cubic Y2O3 (space group Ia-3), Ge on Y's site next to Hf on Y's site, charge -1, spin 1/2, on the Y site with 6 O at a mean 2.28 Å and the Y site with 6 O at a mean 2.28 Å, about C1 symmetry, nucleus: Y with 6 O at 2.27 to 2.33 Å, 3.3 Å from the atom with the most spin | hybrid DFT (HSE06) (remark: the isotropic part lacks core polarization) | principal ⁸⁹Y hyperfine value (smallest in size): 0.24 MHz | principal ⁸⁹Y hyperfine value (middle in size): -0.30 MHz | principal ⁸⁹Y hyperfine value (largest in size): -2.43 MHz